formula & space group & case & theory & result \\
\hline
In3AlP2 & Ibam & - & HSE06 hybrid DFT & formation enthalpy -0.06 eV/atom \\
HgZn$_3$STe$_3$ & P3m1 & +2.4% isotropic strain within the (10$\bar{1}$0) plane & revPBE0 & atomic volume 29.6 Å³/atom \\